1. ZrIrZn (Cmcm, No. 63): r2SCAN absolute value of the nuclear quadrupole coupling constant of zinc 28.5 MHz, highest Zn NQR frequency 8.44 MHz
2. Gd2Ag2TeSe3 (Cm): HSE06 calculated Eg^dir 1.52 eV, calculated band gap in the presence of spin-orbit coupling 1.49 eV
3. Mg3Pt3Ga2 (P63/mcm): r2SCAN volume-normalised absorption cross-section of a small spherical particle in water over 400–700 nm 22 μm²/μm³, volume-normalised absorption cross-section of a small spherical particle in water over 700–1350 nm 2.8 μm²/μm³
4. cubic MgZrF6: r²SCAN shifted to the HSE06 gap refractive index extrapolated to infinite wavelength 1.40, ion-clamped dielectric constant 1.95, real refractive index (589 nm) 1.41, V-number 82, photon energy at which the direct absorption coefficient reaches 1 μm⁻¹ 9.18 eV, calculated absorption onset energy minus bandgap 0.03 eV
5. Ni2Bi3 (R-3c, No. 167): r2SCAN position of the reflectivity dip 570 nm, reflectivity at the dip wavelength 60 %
6. Sc6Zn23Si (Fm-3m, No. 225): r2SCAN imaginary part of the dielectric constant due to interband transitions at 3 eV 18, imaginary part of the dielectric constant due to interband transitions at 5 eV 8.6
7. SrMgNi (Immm, No. 71): r2SCAN L* 82, color coordinate a* -1, CIELAB b* (+ yellow, − blue) 3, C*ab 3
8. BaCa2Ge4 (Immm, No. 71): r2SCAN mean atoms-in-molecules (AIM) basin volume for Ba 27.1 Å3, mean atoms-in-molecules (AIM) basin volume for Ca 15.5 Å3, mean atoms-in-molecules (AIM) basin volume for Ge 31.2 Å3
9. V5W4Al (P4/mmm, No. 123): r2SCAN average partial charge on vanadium by Bader partitioning 0.66 e, average partial charge on tungsten by Bader partitioning -0.83 e, average partial charge on aluminum by Bader partitioning 0.02 e
10. HfTi5 (P-62m, No. 189): r2SCAN electronic DOS at the Fermi energy 0.89 per eV per atom
11. Ba6Bi2SbI3 (C2/m): r²SCAN+rVV10 principal component of the electric field gradient at the bismuth site 11.9 ×10²¹ V/m², Bi quadrupolar asymmetry parameter ηQ 0.00, absolute value of the nuclear quadrupole coupling constant of bismuth 121 MHz, highest Bi NQR frequency 20.2 MHz, principal component of the electric field gradient at the antimony site 5.15 ×10²¹ V/m², Sb quadrupolar asymmetry parameter ηQ 0.00
12. double perovskite La2NiTiO6: r²SCAN+U magnetization M 0.0 μB/atom
13. SrCrAmNbO6 (F-43m): r²SCAN+U average volume per atom 12 Å3/atom
14. La2RhIrAl4 (Amm2, No. 38), iridium-193 Mössbauer spectra: r2SCAN chemical isomer shift of Ir relative to iridium metal 1.19 mm/s
15. MgZrAu4 (Cmmm, No. 65): r2SCAN principal component of the electric field gradient at the magnesium site 0.30 ×10²¹ V/m², Mg quadrupolar asymmetry parameter ηQ 0.21, absolute value of the nuclear quadrupole coupling constant of magnesium 1.44 MHz, highest Mg NQR frequency 0.427 MHz, principal component of the electric field gradient at the zirconium site -3.37 ×10²¹ V/m², Zr quadrupolar asymmetry parameter ηQ 0.66
16. BaNiPdO4 (Imma, No. 74): HSE06 calculated Eg^dir 2.31 eV
17. CsTlGa2Cl8 (R-3): r2SCAN r2SCAN gap without SOC 4.72 eV
18. Tl2AgCuBr5 (Cmc21, No. 36): r²SCAN+U+rVV10 average volume per atom 28 Å3/atom
19. LaFeN2 (P3121): r2SCAN CBM effective mass 3.00 mₑ
20. SrSnB2S6 (R-3, No. 148): r2SCAN energy separation between the two highest valence bands 0.00 eV
21. Ni8Ge2As (Immm): r2SCAN average volume per atom 12 Å3/atom
22. PbBi2O4 (C2/m, No. 12): r²SCAN+rVV10 shifted to the HSE06 gap photon energy at which the direct absorption coefficient reaches 1 μm⁻¹ 2.95 eV, calculated absorption onset energy minus bandgap 0.07 eV, photon energy at which the direct absorption coefficient reaches 10 μm⁻¹ 3.68 eV, α_direct at λ = 589 nm 0.00 per μm, ideal solar conversion efficiency of a 0.5 micron thick PV cell without phonon-assisted absorption 5.0 %
23. Sc6C3Se2 (C2/m, No. 12): r2SCAN (ρλ)_max (worst transport axis) 46.6 ×10⁻¹⁶ Ω m², spin polarization P of the electric current 13 %
24. Rb5InPb8 (R-3m, No. 166): r2SCAN rubidium 4p occupation number per atom 6.0, barycentre of the filled part of the Rb 4p band referenced to the valence band edge Ev -12.81 eV, indium 5s occupation number per atom 1.2, barycentre of the filled part of the In 5s band referenced to the valence band edge Ev -5.26 eV, indium 5p occupation number per atom 1.9, barycentre of the filled part of the In 5p band referenced to the valence band edge Ev -3.21 eV
25. K2SCl6 (Fm-3m, No. 225): r²SCAN+rVV10 average partial charge on potassium by Bader partitioning 0.88 e, average partial charge on sulfur by Bader partitioning 0.91 e, average partial charge on chlorine by Bader partitioning -0.45 e
26. ScHfBi (I4/mmm, No. 139): r2SCAN imaginary part of the dielectric constant due to interband transitions at 0.5 eV 60, imaginary part of the dielectric constant due to interband transitions at 0.75 eV 37, imaginary part of the dielectric constant due to interband transitions at 1 eV 19, imaginary part of the dielectric constant due to interband transitions at 1.25 eV 15, imaginary part of the dielectric constant due to interband transitions at 1.5 eV 14, imaginary part of the dielectric constant due to interband transitions at 2 eV 13
27. Ca3InAs3 (Pnma, No. 62): r²SCAN+rVV10 K 49.1 GPa
28. AgAuSn4 (P2/m, No. 10): r2SCAN L* 91, color coordinate a* -1, CIELAB b* (+ yellow, − blue) 6, C*ab 6
29. CaCuSn2 (P21/m), 119Sn Mössbauer spectrum: r2SCAN mean IS (vs. CaSnO3 or SnO2) 1.94 mm/s
30. Y4InSnO (Cmcm, No. 63): r2SCAN tin 5s occupation number per atom 1.4, normalized first moment of the occupied Sn 5s projected density of states about EF -7.64 eV, tin 5p occupation number per atom 3.3, normalized first moment of the occupied Sn 5p projected density of states about EF -2.19 eV, oxygen 2p occupation number per atom 4.9, normalized first moment of the occupied O 2p projected density of states about EF -6.08 eV
31. ZrCu4ZnAl2 (R-3m, No. 166): r2SCAN average partial charge on zirconium by Bader partitioning 1.51 e, average partial charge on copper by Bader partitioning -1.08 e, average partial charge on zinc by Bader partitioning 0.15 e, average partial charge on aluminum by Bader partitioning 1.33 e
32. Rb8As2Te (Immm, No. 71): r²SCAN+rVV10 energy separation between the two highest valence bands 0.00 eV